Calculated properties

[HISS] quartz (SiO₂) (P3₂21), Tc substituting for Si, net spin 4 μB at charge -1 and 3 μB at charge -2: mass-weighted structural difference ΔQ = (Σ mi ΔR_i²)^½ between charge states -1 and -2 = 3.30 amu^½ Å, peak atomic displacement for the -1/-2 charge-state pair = 0.36 Å
[DD-r2SCAN] alpha-GaN, complex formed by H in an interstitial position and F in an interstitial position, net spin 0 μB at charge +2 and 1 μB at charge +1 (remark: the same atoms are lower as another defect; it has rearranged away from the named sites): mass-weighted structural difference ΔQ = (Σ mi ΔR_i²)^½ between charge states +2 and +1 = 7.80 amu^½ Å, peak atomic displacement for the +2/+1 charge-state pair = 1.00 Å
[DD-r2SCAN] monoclinic HfO2 (P21/c), C on O's site next to La on Hf's site, on the O site with 3 Hf neighbours at a mean 2.08 Å, net spin 0 μB at charge +3 and 1 μB at charge +2 (remark: it has rearranged away from the named sites): mass-weighted structural difference ΔQ = (Σ mi ΔR_i²)^½ between charge states +3 and +2 = 2.67 amu^½ Å, peak atomic displacement for the +3/+2 charge-state pair = 0.19 Å
[DFT-HSE06] cubic Y2O3 (Ia-3), Sn on Y's site, on the Y site with 6 O neighbours at a mean 2.28 Å, net spin 0 μB at charge +1 and 1 μB at charge 0 (remark: one charge is never the lowest (negative U)): mass-weighted structural difference ΔQ = (Σ mi ΔR_i²)^½ between charge states +1 and 0 = 2.03 amu^½ Å, peak atomic displacement for the +1/0 charge-state pair = 0.18 Å
[DFT-HSE06] wurtzite AlN, Al on the N site, net spin 2 μB at charge +2 and 3 μB at charge +1: mass-weighted structural difference ΔQ = (Σ mi ΔR_i²)^½ between charge states +2 and +1 = 3.87 amu^½ Å, peak atomic displacement for the +2/+1 charge-state pair = 0.48 Å
[DD-r2SCAN] HfSiO₄ (I4₁/amd), Fe substituting for Hf, net spin 6 μB at charge 0 and 5 μB at charge -1 (remark: the spin is unsure): mass-weighted structural difference ΔQ = (Σ mi ΔR_i²)^½ between charge states 0 and -1 = 3.30 amu^½ Å, peak atomic displacement for the 0/-1 charge-state pair = 0.26 Å
[DFT-HSE06] 4H-SiC, complex formed by a C vacancy defect and P substituting for Si, on the hexagonal site of Si and the quasi-cubic site of C, net spin 1 μB at charge 0 and 0 μB at charge -1: mass-weighted structural difference ΔQ = (Σ mi ΔR_i²)^½ between charge states 0 and -1 = 2.13 amu^½ Å, peak atomic displacement for the 0/-1 charge-state pair = 0.29 Å
[HISS] hexagonal La₂O₃, C substituting for La, net spin 2 μB at charge +3 and 1 μB at charge +2 (remark: the same atoms are lower as another defect): mass-weighted structural difference ΔQ = (Σ mi ΔR_i²)^½ between charge states +3 and +2 = 3.70 amu^½ Å, peak atomic displacement for the +3/+2 charge-state pair = 0.28 Å
[DFT-HSE06] Zn on Hf's site near the interface of amorphous HfO2 on amorphous InGaZnO4, 1.3 Å into the amorphous HfO2 from interface 2, at a site bonded to 6 O (remark: one site in one model; includes a wider rearrangement of the stack; involves a charge at which the stack's own anions bond to each other; this method missed its lab check; includes rebonding): mass-weighted atomic displacement on charge capture or emission, ΔQ (+2/0) = 9.3 amu^½ Å
[DD-r2SCAN] alpha-Al2O3 (R-3c), C on Al's site next to a vacancy of O, net spin 1 μB at charge -2 and 0 μB at charge -3, in a metastable form at charge -2 (remark: it has rearranged away from the named sites; the same atoms are lower as another defect; one charge is never the lowest (negative U); a lower electronic state was found): mass-weighted structural difference ΔQ = (Σ mi ΔR_i²)^½ between charge states -2 and -3 = 7.42 amu^½ Å, peak atomic displacement for the -2/-3 charge-state pair = 1.05 Å
[DFT-r2SCAN] bixbyite In2O3 (Ia-3), Ag on In's site, on the In site with 6 O neighbours at a mean 2.18 Å, net spin 1 μB at charge +1 and 0 μB at charge 0, in a metastable form at charge 0: mass-weighted structural difference ΔQ = (Σ mi ΔR_i²)^½ between charge states +1 and 0 = 2.18 amu^½ Å, peak atomic displacement for the +1/0 charge-state pair = 0.25 Å
[DFT-HSE06] In on Hf's site near the interface of amorphous HfO2 on amorphous InGa3Zn2O8, 0.6 Å into the amorphous HfO2 from interface 2, at a site bonded to 6 O (remark: one site in one model; includes a wider rearrangement of the stack; involves a charge at which the stack's own anions bond to each other; not converged with the cell's size; this method missed its lab check; includes rebonding): mass-weighted atomic displacement on charge capture or emission, ΔQ (+1/-1) = 23.7 amu^½ Å
[HISS] HfZrO4 (Pc), La on Zr's site next to a vacancy of O, on the O site with 1 Hf + 2 Zr neighbours at a mean 2.11 Å, net spin 0 μB at charge -1 and 1 μB at charge -2 (remark: one charge is never the lowest (negative U)): mass-weighted structural difference ΔQ = (Σ mi ΔR_i²)^½ between charge states -1 and -2 = 2.29 amu^½ Å, peak atomic displacement for the -1/-2 charge-state pair = 0.13 Å
[DFT-HSE06] β-Si₃N₄ (P6₃/m), complex formed by Hf substituting for Si and C substituting for Si, net spin 0 μB at charge 0 and 1 μB at charge -1: mass-weighted structural difference ΔQ = (Σ mi ΔR_i²)^½ between charge states 0 and -1 = 1.67 amu^½ Å, peak atomic displacement for the 0/-1 charge-state pair = 0.14 Å
[DD-r2SCAN] monoclinic ZrO2 (P21/c), interstitial C, net spin 0 μB at charge +4 and 1 μB at charge +3, in a metastable form at charge +3 (remark: one charge is never the lowest (negative U)): mass-weighted structural difference ΔQ = (Σ mi ΔR_i²)^½ between charge states +4 and +3 = 2.38 amu^½ Å, peak atomic displacement for the +4/+3 charge-state pair = 0.28 Å
[DD-r2SCAN] c-Si, complex formed by O in an interstitial position and N in an interstitial position, net spin 0 μB at charge +1 and 1 μB at charge 0 (remark: one charge is never the lowest (negative U)): mass-weighted structural difference ΔQ = (Σ mi ΔR_i²)^½ between charge states +1 and 0 = 4.67 amu^½ Å, peak atomic displacement for the +1/0 charge-state pair = 0.79 Å
[DFT-HSE06] wurtzite ZnO (P63mc), Os on Zn's site, net spin 2 μB at charge +2 and 3 μB at charge +1, in a metastable form at charge +2 (remark: the spin is unsure): mass-weighted structural difference ΔQ = (Σ mi ΔR_i²)^½ between charge states +2 and +1 = 4.70 amu^½ Å, peak atomic displacement for the +2/+1 charge-state pair = 0.25 Å
[DFT-r2SCAN] anatase TiO₂ (I4₁/amd), Sc substituting for Ti, net spin 1 μB at charge 0 and 0 μB at charge -1 (remark: the same atoms are lower as another defect): mass-weighted structural difference ΔQ = (Σ mi ΔR_i²)^½ between charge states 0 and -1 = 2.14 amu^½ Å, peak atomic displacement for the 0/-1 charge-state pair = 0.17 Å
[HISS] 3C-GaP, Pd substituting for Ga, net spin 3 μB at charge 0 and 2 μB at charge -1 (remark: the spin is unsure): mass-weighted structural difference ΔQ = (Σ mi ΔR_i²)^½ between charge states 0 and -1 = 2.53 amu^½ Å, peak atomic displacement for the 0/-1 charge-state pair = 0.13 Å
[HISS] zinc-blende GaAs (F-43m), Ir on Ga's site, net spin 0 μB at charge +2 and 1 μB at charge +1: mass-weighted structural difference ΔQ = (Σ mi ΔR_i²)^½ between charge states +2 and +1 = 2.57 amu^½ Å, peak atomic displacement for the +2/+1 charge-state pair = 0.12 Å
[DFT-r2SCAN] β-Ga2O3 (C2/m), S on O's site next to a vacancy of Ga, on the Ga site with 4 O neighbours at a mean 1.84 Å and the O site with 3 Ga neighbours at a mean 1.87 Å, net spin 1 μB at charge 0 and 0 μB at charge -1 (remark: the same atoms are lower as another defect): mass-weighted structural difference ΔQ = (Σ mi ΔR_i²)^½ between charge states 0 and -1 = 3.12 amu^½ Å, peak atomic displacement for the 0/-1 charge-state pair = 0.25 Å
[DD-r2SCAN] InGaZnO₄ (P2/m), complex formed by the O self-interstitial and the O self-interstitial, with its cations ordered, net spin 1 μB at charge +1 and 0 μB at charge 0 (remark: one charge is never the lowest (negative U); the pair isn't bound at some charges): mass-weighted structural difference ΔQ = (Σ mi ΔR_i²)^½ between charge states +1 and 0 = 4.81 amu^½ Å, peak atomic displacement for the +1/0 charge-state pair = 0.67 Å
[DFT-HSE06] In on Al's site near the interface of Al2O3 on As-terminated In0.5Ga0.5As(001), 5.1 Å into the amorphous Al2O3 from interface 1, the upper As-terminated (001) face of In0.5Ga0.5As against Al2O3, at a site bonded to 5 O (remark: one site in one model; one charge is only metastable; the glass itself may hold the carrier; includes a wider rearrangement of the stack; not converged with the cell's size; this method missed its lab check; includes rebonding): mass-weighted atomic displacement on charge capture or emission, ΔQ (0/-2) = 24.1 amu^½ Å
[DD-r2SCAN] CaF2 (Fm-3m), interstitial H, net spin 0 μB at charge +1 and 1 μB at charge 0 (remark: one charge is never the lowest (negative U)): mass-weighted structural difference ΔQ = (Σ mi ΔR_i²)^½ between charge states +1 and 0 = 4.53 amu^½ Å, peak atomic displacement for the +1/0 charge-state pair = 1.92 Å